Calculated properties

According to GGA-PBE, Pb replacing In (next to 4 As) in AlAs₂In₂Sb (#44) (1 of 10 replaced) (remark: doubtful: it includes the strain energy of another functional's geometry) has a substitution energy E_sub of 0.86 eV. According to PBE+D3, C substituting for N (next to 4 Ge) in Ge5SiN8 (R-3m) (1 in 16) (remark: doubtful: it includes the strain energy of another functional's geometry) has a substitution energy E_sub of 3.09 eV. At the GGA-PBE level, Br replacing S in BaSSe (#9) (1 of 8 replaced) shows a substitution energy E_sub of -0.57 eV. At the optB88-vdW level, Sn substituting for Tl in Li3TlTe3 (Pm-3m) (1 in 8) (remark: doubtful: it includes the strain energy of another functional's geometry) shows a substitution energy E_sub of -0.62 eV. At the WC level, Al replacing Si in zincblende Si₀.₅Ge₀.₅ (1 of 16 replaced) shows a substitution energy E_sub of 0.30 eV. At the MACE-MPA-0+D3(BJ) (machine-learned potential) level, O replacing S in orthorhombic S₂Si (1 of 24 replaced) shows a substitution energy E_sub of -2.39 eV. According to GGA-PBEsol, As replacing In (next to 6 Te) in In₄Te₃ (#166) (1 of 16 replaced) has a substitution energy E_sub of 0.81 eV. According to GGA-PBEsol, Ge replacing Ga in Ga₄Mn (#166) (1 of 24 replaced) has a substitution energy E_sub of 0.41 eV. At the revPBE level, O replacing N (site 2 of 8) in GeN₄Si₂ (#6) (1 of 16 replaced) (remark: doubtful: it includes the strain energy of another functional's geometry) shows a substitution energy E_sub of -0.03 eV. According to TPSS, Cl replacing Se (next to 3 Hf) in HfSe₄Sn (#164) (1 of 16 replaced) (remark: doubtful: it includes the strain energy of another functional's geometry) has a substitution energy E_sub of -0.25 eV. According to PET-OMat-S (machine-learned potential), Zn replacing Sc in O₄PSc (#82) (1 of 4 replaced) has a substitution energy E_sub of 7.24 eV. At the PET-OMat-S (machine-learned potential) level, Sb replacing Si (site 1 of 2) in ordered Sn₀.₅Ge₁.₅SiN₄ (#6) (1 of 4 replaced) shows a substitution energy E_sub of 4.41 eV. At the DFT-LDA level, Ga replacing Si (site 1 of 2) in 4H-CSi (1 of 16 replaced) (remark: doubtful: it includes the strain energy of another functional's geometry) shows a substitution energy E_sub of 2.63 eV. At the GGA-PBEsol level, P substituting for O (next to 1 Si) in sillimanite (Al2SiO5) (Pnma) (1 in 20) shows a substitution energy E_sub of 8.40 eV. According to MACE-MPA-0 (machine-learned potential), Cu replacing Ni (next to 4 Pt and 6 Si) in ordered PtNiGe₀.₇₅Si₁.₂₅ (#6) (1 of 8 replaced) has a substitution energy E_sub of 1.14 eV. According to DFT-LDA, Ta replacing Hf in CHfZr (#31) (1 of 8 replaced) has a substitution energy E_sub of 0.13 eV.